First-principles data

According to r²SCAN+U+rVV10, orthorhombic NdFeO3 (remark: 4f moments left out) has a net magnetic moment μ of 0.00 μB/atom. According to r2SCAN, Ni2AuAl (P4/mmm) has a net magnetic moment μ of 0.00 μB/atom.